Calculated properties

amorphous In-Ga-Zn-O (In:Ga:Zn = 2:1:1), In atom (bonded to 6 O; to 5 O without the defect; 3.72 Å from the defect) at an O vacancy (charge +2; the missing O was bonded to 1 In, 1 Ga and 1 Zn; nearest metals Ga at 2.1 Å, Zn at 2.1 Å, In at 2.3 Å, In at 3.7 Å and In at 3.8 Å)
functional: r2SCAN meta-GGA
remark: not checked against measurements; a learned potential made the glass; without the cell's charged background, about 0.2 eV higher per unit of positive charge; with the core hole its sign may differ
initial-state In 1s core-level binding energy shift relative to the In average in the defect-free film: 0.31 eV
In 1s binding energy shift in the initial-state approximation, relative to the same atom without the defect: 0.45 eV

HfZrO4 (space group Pc), N on O's site, polar orthorhombic phase, Hf and Zr in alternate (001) planes, charge +2, spin 1/2, on the O site with 2 Hf and 1 Zr at a mean 2.11 Å, about C1 symmetry, nucleus: Hf with 7 O at 2.07 to 2.28 Å, 3.1 Å from the atom with the most spin
functional: DD-PBE0 on HSE06 geometries
remark: the isotropic part lacks core polarization
isotropic hyperfine coupling constant of ¹⁷⁷Hf: 21.7 MHz
axial part (A∥ − A_iso)/2 of the ¹⁷⁷Hf hyperfine tensor: 2.47 MHz

tetragonal (P42/nmc) HfO2 with B on 6.25% of the cation sites and compensating vacancies on 1.56% of the O sites, stress-free, one quasi-random Hf30B2O63 cell
functional: r2SCAN+rVV10
remark: the tetragonal cell is distorted, and is tetragonal only on average
density ρ: 10.052 g/cm3
effective IR-active phonon frequency: 258 cm⁻¹

am-Ga2O3, Ga atom (neighbours O at 1.87, 1.93, 1.94, 1.95 and 1.96 Å; nearest metal Ga at 2.87 Å; 2.9 Å from the defect) at interstitial H (charge 0; as unbonded H; nearest metals Ga at 2.6 Å, Ga at 2.9 Å, Ga at 2.9 Å, Ga at 2.9 Å and Ga at 3.0 Å)
functional: LAK on r2SCAN geometries
remark: a learned potential made the glass; the structure isn't a minimum in HSE06; this form is never the stable one in HSE06
s-projected atomic spin population (PAW sphere): -0.001 electrons
p contribution to the atom's net spin in its projector augmented-wave (PAW) sphere: -0.001 electrons
local d spin magnetization in the PAW sphere: -0.001 electrons

isolated neutral P–Re atom pair, lowest-lying state found, unrestricted orbitals
functional: scalar-relativistic LDA
remark: unlike r2SCAN's
net number of unpaired electrons at 1.8 Å: 2

adsorbed PH3 on CH3-terminated amorphous SiO2, with 4.1 CH3 per nm² bonded to surface Si, molecular adsorption, coverage 0.69 nm⁻²
functional: rev-vdW-DF2//r2SCAN+rVV10
remark: not checked against measurements; one small patch, and a learned potential made the glass
adsorption energy, negative when adsorption is favourable: -0.31 eV

MgO (space group Fm-3m), stretched along [110], otherwise unconstrained
functional: r2SCAN meta-GGA
remark: past the first instability in r2SCAN
transverse strain ε⊥ orthogonal to [001] and the load under an applied tensile strain of 17.5%: 1.1 %
transverse strain ε⊥ orthogonal to [001] and the load under an applied tensile strain of 20%: 1.5 %
transverse strain ε⊥ orthogonal to [001] and the load under an applied tensile strain of 22.5%: 1.9 %
transverse strain ε⊥ orthogonal to [001] and the load under an applied tensile strain of 25%: 2.4 %
transverse strain ε⊥ orthogonal to [001] and the load under an applied tensile strain of 27.5%: 2.9 %
transverse strain ε⊥ orthogonal to [001] and the load under an applied tensile strain of 30%: 3.5 %

gadolinium-doped HfO2 in the polar Pca2_1 phase, Gd on 12.5% of cation sites with compensating V_O on 3.12% of O sites, no applied stress, random alloy modelled by one Hf28Gd4O62 SQS, single-domain, axis convention: 1 the longest axis, 3 parallel to P on the fluorite-referenced branch
functional: r2SCAN+rVV10
remark: not checked against measurements
33 component of the piezoelectric strain tensor d: -1.4 pm/V
31 component of the piezoelectric strain tensor d: 2.1 pm/V
32 component of the piezoelectric strain tensor d: -3.2 pm/V
15 component of the piezoelectric strain tensor d: 4.5 pm/V
24 component of the piezoelectric strain tensor d: 8.2 pm/V
film piezoelectric modulus d33,f under substrate clamping, along c: -1.89 pm/V

reaction MoO2(acac)2* → MoO2(CH3C(O)CC(CH3)O)(acac)* + H* on Mo(110) precovered with 9.1 H per nm², 1.75 nm² cell, acac: acetylacetonate
functional: harmonic transition-state theory on rev-vdW-DF2
remark: this method missed its lab check on clean surfaces' barriers; may be too fast, as any rise to the separated fragments isn't counted
log10 of the forward rate coefficient in s⁻¹ at 200 °C: 8.7
log10 of the forward rate coefficient in s⁻¹ at 300 °C: 9.4
log10 of the forward rate coefficient in s⁻¹ at 400 °C: 9.9
common logarithm of the reaction probability per surface collision from the gas phase at 300 °C, layer blocking not included: 0.0

clean Ru(0001), reaction [C5H7O2]* + RuCpEt(CO)2 → [C5H7O2]Ru(C5H5)Et(CO)* + CO (RuCpEt(CO)2 = dicarbonyl(cyclopentadienyl)(ethyl)ruthenium) at a full inhibitor layer of acetylacetone (enol) (bound by Hacac → C5H7O2* + ½ H2; 2.5 per nm²), less one molecule per cell,, 1.57 nm² surface unit cell, gas-phase pressure of 10 Pa
functional: transition-state theory on r2SCAN+rVV10
remark: not checked against measurements; from a constrained structure, not a true saddle; with estimated vibrations
log10 of the net rate per site in s⁻¹ at 150 °C, ignoring competing reactions: -8.7
log10 of the net rate per site in s⁻¹ at 250 °C, ignoring competing reactions: -6.9
log10 of the net rate per site in s⁻¹ at 350 °C, ignoring competing reactions: -5.8

CH3CH(CH3)NH adsorbed on Si-terminated NiSi2(111)
functional: rev-vdW-DF2
shortest N–Si bond length between adsorbate and surface: 1.72 Å
adsorbate C–C bond length: 1.53 Å
intramolecular C–N bond length of the adsorbed species: 1.47 Å

bixbyite In2O3, V_In, at the In site with 6 O neighbors (average distance 2.19 Å), spin moment 1 μB in the 0 charge state and 0 μB in the -1 charge state
functional: HSE06 + one-dimensional multiphonon theory
remark: one charge is never the lowest (negative U); a lower electronic state was found; other routes probably dominate; such values missed their lab check badly, and real capture can be far faster
electron trapping cross-section at 300 K, direct multiphonon mechanism, trap charge 0 before capture: 1.3e-22 cm²
electron trapping cross-section at 150 K, direct multiphonon mechanism, trap charge 0 before capture: 4.1e-24 cm²
electron trapping cross-section at 450 K, direct multiphonon mechanism, trap charge 0 before capture: 5.6e-22 cm²
electron capture coefficient Cn at 300 K by direct multiphonon capture, initial charge state 0: 3.2e-15 cm³/s
Ea of the electron capture cross section around 300 K, defect initially in charge state 0: 0.11 eV

gaseous NbO(OH)3⁻, doublet, anion of: trihydroxooxoniobium
functional: ωB97X-D3(BJ)
minimum center–ligand bond length r(Nb–O): 1.739 Å
max. central atom-ligand distance d(Nb-O): 2.043 Å
smallest ∠(O–Nb–O): 81 degrees
widest angle at niobium between two Nb–O bonds: 117 degrees

polar o-phase (Pca21) HfO2 (110) film with 8 layers of metal ions and vacuum on both sides, polar axis: c, supercell: 2x1, adsorbates: none
functional: r2SCAN+rVV10
remark: this method missed its lab check
expansion (+) or contraction (−) of the 1–2 cation layer spacing relative to bulk (numbering starts at the outermost layer, both faces averaged): -17.4 %
expansion (+) or contraction (−) of the 2–3 cation layer spacing relative to bulk (numbering starts at the outermost layer, both faces averaged): 7.9 %
expansion (+) or contraction (−) of the 3–4 cation layer spacing relative to bulk (numbering starts at the outermost layer, both faces averaged): -5.6 %
expansion (+) or contraction (−) of the 4–5 cation layer spacing relative to bulk (numbering starts at the outermost layer, both faces averaged): 3.3 %

isolated neutral Be–Sn atom pair, Φ = V/VC, with VC the bare-nucleus Coulomb repulsion, lowest electronic state found
functional: scalar-relativistic r2SCAN
remark: not checked against measurements
screening function at r = 0.4 Å: 0.113
screening function at r = 0.45 Å: 0.0939
screening function at r = 0.5 Å: 0.0796
screening function at r = 0.6 Å: 0.0572
screening function at r = 0.7 Å: 0.0401
screening function at r = 0.8 Å: 0.0282

Cu at the Σ5 (210)[001] symmetric tilt grain boundary of Rh (fcc), substitutional at Rh site, 3.1 solute atoms/nm²
functional: r2SCAN + Landauer transport
remark: this method missed its lab check on pure metals' clean boundaries; may not be converged
excess specific resistance relative to the clean boundary: 0.132 fΩ m²
area-normalized resistance: 0.441 fΩ m²
mean electron reflectivity: 50.9 %
Landauer conductance per unit area: 1.155 ×10¹⁵ S/m²

gas-phase DEA reaction TaCl4(NC4H8) + e⁻ → TaCl3(NC4H8)⁻ + Cl, ligand: pyrrolidino
functional: B2GP-PLYP-D3(BJ)//ωB97X-D3(BJ)
remark: not checked against measurements; a ground state's spin is unsure
thermodynamic energy threshold E_thr at 0 K: 3.13 eV

aqueous-phase conversion of [SbF2(OH)2]⁻ to [SbF2(OH)3]²⁻ that consumes H2O and liberates H⁺
functional: r2SCAN-D4/SMD//B3LYP-D4 with no outer waters and a literature proton hydration energy
remark: the same calculation in ωB97M-V/SMD missed its lab check; the method's mean absolute error on like measurements is 4.0 log units
dissociation constant (pKa, 25 °C): 23.0

RuH(PF3)3 adsorbed on the Al-terminated RuAl(100) surface
functional: r2SCAN+rVV10//rev-vdW-DF2
remark: the same calculation in rev-vdW-DF2 missed its lab check
energy of formation from Ru(s), HF(g), PH3(g) and H2(g): -9.07 eV

Si(100)-p(2×2) (clean, buckled dimers), C atom (bonded to 2 H, O and C) of intact adsorbed EtOH, adsorbate coverage of 0.85 per nm²
functional: r2SCAN ΔSCF on r2SCAN+rVV10 geometries
remark: not checked against measurements; less sure, as electrons probably drifted into a level that the hole pulls down
core-level C 1s binding-energy shift (relative to C bonded to 2 H, O and C in gaseous EtOH): -0.03 eV
final-state (screening) part of the C 1s shift (relative to C bonded to 2 H, O and C in gaseous EtOH): -2.22 eV

third transition state in the aqueous cleavage of the Si-N bond of Si(NH2)3-NH2 (a cluster model of silicon nitride) by water (helped by acetic acid), 3 further explicit waters, etchant at 1 mol/L, associative path; at this point: H transfer
functional: ωB97M-V/SMD//B3LYP-D4
bond order (Wiberg) of the Si–N linkage to the departing fragment: 0.76
partial charge on the central Si from IAO population analysis: 1.74 e
intrinsic atomic orbital (IAO) charge of the departing nitrogen: -1.00 e

In-Ga-O in the amorphous phase (In:Ga at. ratio 2:1), O atom (bonded to 4 In; 2.59 Å from the defect) at interstitial H (charge -1; as H on metal; nearest metals In at 1.9 Å, In at 1.9 Å, Ga at 2.5 Å, Ga at 2.6 Å and In at 3.2 Å)
functional: LAK on r2SCAN geometries
remark: such values missed their lab check; a learned potential made the glass; usually not the lowest form at this charge; includes a lasting rearrangement of the glass
¹⁷O quadrupole coupling constant (C_Q): -1.96 MHz

surface reaction cyclo[CCH(O)CH2CH2CCHCH2CH](a) → CCHCH2CHCCH2CH2CHO(a) on the Ir(111) facet
functional: rev-vdW-DF2
remark: not checked against measurements
reaction energy E_rxn, non-interacting separate adsorbates: -0.09 eV

hydroxyl-covered wurtzite-type ZnO(0001) bearing 5.6 bridge-bonded OH groups per square nanometer, C atom (bonded to 3 H and O) of intact adsorbed MeOH, adsorbate coverage of 0.92 per nm²
functional: HSE06 ΔSCF on r2SCAN+rVV10 geometries
remark: the slab has an unscreened polarization field; the slab's own field lowers the top's lines by roughly 0.2 eV against the substrate's; a bond of the surface opens
BE(C 1s) relative to E_vac of the surface prior to adsorption (single-line experimental calibration): 290.34 eV

gas-phase dissociative ionization e⁻ + Ga(EtCp) → Ga + EtCp⁺ + 2 e⁻
functional: B2GP-PLYP-D3(BJ)//ωB97X-D3(BJ)
remark: not checked against measurements; a ground state's spin is unsure
thermodynamic energy threshold E_thr at 0 K: 11.47 eV

VSi2 (space group P6_222), off-center N on the V site
functional: RPBE + defect scattering theory
remark: not checked against measurements; only the initial slope, as a whole at.% may add far less; another form has nearly the same energy
direction-averaged residual resistivity per atomic percent in the dilute limit: 67.0 μΩ cm per at.%

180-degree domain wall lying in (110) in ferroelectric Pca21 ZrO2, with the tetragonal pattern reversed and the polar layers shifted by half a cell
functional: r2SCAN+rVV10
remark: not checked against measurements
γDW: 549.2 mJ/m²
barrier for rigid one-step wall motion, O staying in its cation tetrahedron: 224.9 mJ/m²
threshold field Eth for barrierless rigid DW displacement at 0 K, O ions remaining in their cation tetrahedra: 52 MV/cm
polarisation change across the wall, with oxygen remaining in its cation tetrahedron: 107.4 μC/cm²
domain-wall expansion (wall-normal): 2 pm

single Ru adatom on Ta(110) with 0.25 ML Al substituted into the top layer
functional: DFT (PBEsol)
remark: the same calculation in r2SCAN+rVV10 missed its lab check on metal adatoms; the added element's arrangement is assumed
adsorption energy relative to the free atom (negative = bound): -7.593 eV

layer-ordered wurtzite AlN with Sc on 41.7% of cation sites, all in every second (0001) cation layer, σ = 0, Al28Sc20N48 supercell
functional: r2SCAN+rVV10
ε11^S (static, ⊥ c): 10.07
static dielectric constant along c at fixed strain: 11.85

gaseous trimethylarsine (AsMe3), C atom (bonded to 3 H and As; one of 3 alike), free molecule
functional: r2SCAN ΔSCF on r2SCAN+rVV10 geometries
remark: its lab check passed, but lacked some of these elements
C 1s binding energy (referenced to the vacuum level, calibrated to one measured line): 290.08 eV
EB(C 1s) − EB(C 1s of C bonded to 4 H in gas-phase CH4): -0.76 eV
ΔBE_initial(C 1s) vs. C bonded to 4 H in CH4(g): 0.39 eV
C 1s core-level shift minus its initial-state part, relative to C bonded to 4 H in gas-phase CH4: -1.15 eV

reduced-density amorphous InGaZnO4 (ρ = 5.24 g cm⁻³), O atom (neighbours Ga at 1.84 Å (which has 4 O), Ga at 1.96 Å (5 O), In at 2.11 Å (5 O); 2.43 Å from the defect) at an O vacancy (charge +2; the missing O was bonded to 1 In, 1 Ga and 1 Zn; nearest metals In at 2.5 Å, Zn at 2.7 Å, Ga at 2.8 Å, Zn at 3.0 Å and In at 3.1 Å)
functional: r2SCAN with a full core hole
remark: such values missed their lab check; a learned potential made the glass
defect-induced shift of the same atom's O K-edge onset: -0.20 eV
centre-of-gravity shift of the O K-edge absorption spectrum with respect to the same atom in the defect-free cell: -0.08 eV

monoclinic (P21/c) Hf0.5Zr0.5O2 with Gd on 3.12% of the cation sites and F on 1.56% of the anion sites, stress-free, one quasi-random Zr16Hf15GdO63F cell
functional: r2SCAN+rVV10
remark: not checked against measurements
shortest edge length of the pseudo-cubic unit cell: 5.124 Å
second-longest pseudocubic lattice parameter: 5.218 Å
largest of the three pseudocubic cell lengths: 5.287 Å